Computed values

compound & symmetry & method & remark & result & experiment \\
\hline
LiScPdSn & F-43m, no. 216 & HSE06 hybrid DFT & - & formation energy from the elements -0.91 eV/atom & - \\
PbO2 (lead(IV) oxide) & P-62m, no. 189 & GGA-PBE & - & net magnetic moment μ 0.00 μB/atom & - \\
BaZn2(PO4)2 & P321 & DFT-LDA & - & net magnetic moment μ 0.00 μB/atom & - \\
MnO(OH)2 & P1 & r2SCAN+rVV10 & - & theoretical density 3.57 g cm⁻³; decomposition energy ΔEd (compound minus competing phases) 35 meV atom⁻¹; cohesive energy 4.32 eV/atom & MnO(OH)2 (amorphous): density 2.58 g/cm³ \\
La2Pd2BiSb & P3m1, no. 156 & r2SCAN meta-GGA & - & net magnetic moment μ 0.00 μB/atom & - \\
LiIn2 & P63/mmc, no. 194 & r2SCAN meta-GGA & - & formation energy from the elements -0.22 eV/atom & - \\
FeThBr6 & C2/c, no. 15 & r2SCAN+U & the magnetic order is undecided & largest atomic magnetic moment 3.66 Bohr magnetons; μ0M 0.00 T; energy of the lowest non-ferromagnetic order relative to the ferromagnetic state 0.0 meV per magnetic atom & - \\
BaMnIn2O5 & I4/mcm, no. 140 & r2SCAN meta-GGA & - & largest atomic magnetic moment 3.72 Bohr magnetons; μ0M 0.00 T; energy of the lowest non-ferromagnetic order relative to the ferromagnetic state -37 meV per magnetic atom & - \\
Li2MgC & P63/mmc, no. 194 & r2SCAN meta-GGA & - & theoretical density 1.82 g cm⁻³; cohesive energy 2.92 eV/atom; density of states at the Fermi level 0.03 per eV per atom & - \\
Sc2Cu2Be15 & R-3m & GGA-PBE & - & K0 116 GPa & - \\
NaCuO2 (sodium cuprate(III)) & R-3m, no. 166 & r2SCAN meta-GGA & - & net magnetic moment μ 0.00 μB/atom & - \\
EuIr2B & Fd-3m, no. 227 & r2SCAN meta-GGA & - & theoretical density 13.55 g cm⁻³; decomposition energy ΔEd (compound minus competing phases) 829 meV atom⁻¹; cohesive energy 5.54 eV/atom; density of states at the Fermi level 0.78 per eV per atom & - \\
LiAgO2 & C2/m, no. 12 & r2SCAN meta-GGA & - & theoretical density 5.64 g cm⁻³; decomposition energy ΔEd (compound minus competing phases) 44 meV atom⁻¹; cohesive energy 3.39 eV/atom & - \\
BaRuP & P4/nmm, no. 129 & anisotropic Eliashberg theory in PBEsol & - & Tc (aniso. Eliashberg) 0.0 K & - \\
Cs2SnSb2S6 & P-3, no. 147 & r2SCAN+rVV10 & - & calculated VBM–CBM gap 1.49 eV & - \\
Sr2Mg(BO3)2 & C2/m, no. 12 & r2SCAN+rVV10 & - & theoretical density 4.29 g cm⁻³; decomposition energy ΔEd (compound minus competing phases) -35 meV atom⁻¹; cohesive energy 6.33 eV/atom & - \\
BePO3F & P3m1, no. 156 & r2SCAN meta-GGA & - & atomic volume 16.8 Å^3/atom & - \\
Fe(OH)2F & C2221, no. 20 & HSE06 hybrid DFT & - & calculated VBM–CBM gap 4.64 eV & - \\
LiV2O5 & Pnma, no. 62 & r2SCAN+U & - & net magnetic moment μ 0.00 μB/atom & - \\
La3Fe2O10 & C2/m, no. 12 & GGA-PBE & - & atomic volume 13.1 Å^3/atom & - \\
EuTa4C2N3 & P63mc, no. 186 & r2SCAN meta-GGA & - & formation energy from the elements -1.04 eV/atom & - \\
K2RuSe2 & Immm, no. 71 & r2SCAN meta-GGA & - & atomic volume 27.8 Å^3/atom & - \\
Rb2TcNCl5 & Pnma, no. 62 & r2SCAN+rVV10 & - & atomic volume 25.7 Å^3/atom & - \\
La3SbTe3 & C2 & r2SCAN meta-GGA & - & formation energy from the elements -1.79 eV/atom & - \\
LuHfHO3 & R3m, no. 160 & r2SCAN meta-GGA & - & theoretical density 10.06 g cm⁻³; decomposition energy ΔEd (compound minus competing phases) 66 meV atom⁻¹ & - \\
KNb3O4N2 & Amm2 & r2SCAN+rVV10 & - & atomic volume 15.7 Å^3/atom & - \\
Li2FeAuAs2 & P-4m2, no. 115 & r2SCAN meta-GGA & - & net magnetic moment μ 0.00 μB/atom & - \\
Ac3O4(N3) & Cmmm, no. 65 & r2SCANh & - & calculated direct band gap 4.13 eV; theoretical density 7.18 g cm⁻³ & - \\
NiAuPbSn & P3m1, no. 156 & r2SCAN meta-GGA & - & net magnetic moment μ 0.00 μB/atom & - \\
NaIO4 (sodium periodate) & P-1, no. 2 & GGA-PBE & - & net magnetic moment μ 0.00 μB/atom & - \\
TaBS & P-3m1, no. 164 & r2SCAN+rVV10, from the Fermi surface & - & average plasma frequency ωp 2.98 eV & - \\
RbVCl3 & P63/mmc & constrained RPA (on PBEsol's bands without spin) & - & U_cRPA (frontier d bands) 4.4 eV; intra-atomic exchange parameter J_cRPA for the frontier d states 0.40 eV; frontier d-band interaction-to-bandwidth ratio U/W (cRPA) 1.37; ion-to-ion electron-transfer cost over the orbitals' spread due to hopping 5.10 & - \\